NbRhNi2 [Pmmn], (001) surface, 4.6 Å film
functional: MACE-MPA-0 (machine-learned potential)
surface energy γ: 2.35 J/m2